We ran HISS on the Mn_Hf defect in monoclinic hafnium oxide (space group P2_1/c) (spin magnetic moments of 3 and 4 μB in charge states 0 and -1, respectively) (remark: the host also self-traps holes; such barriers missed their lab check, and real ones can be far lower) and found that its classical capture barrier from the configuration-coordinate curves (hole capture at charge -1) is 0.16 eV and its Marcus capture barrier (hole capture at charge -1) is 0.09 eV.
When HfCl4 adsorbed on bare Si(100), with buckled dimers (p(2×2)) (coverage 0.85 per nm², reacted: split into HfCl2 (on Si) and 2 × Cl (on Si), 2 Hf-Cl bonds opened) is calculated with r²SCAN+rVV10 (remark: this method missed its lab check; other products may be lower), the reactive adsorption energy from the gas (negative if exothermic) is -2.42 eV.
We ran B2GP-PLYP-D3(BJ)//ωB97X-D3(BJ) on gaseous NHiPr (name: isopropylaminyl radical) and found that its adiabatic electron affinity is 0.69 eV.
When HCHO adsorbed on Sc/Si-terminated ScSi(010) (axes c < a < b) is calculated with r²SCAN+rVV10//rev-vdW-DF2 (remark: the same calculation in rev-vdW-DF2 missed its lab check), the adsorption energy (negative if bound) is -2.30 eV and the formation energy (against CH4(g), H2O(g) and H2(g)) is 0.31 eV.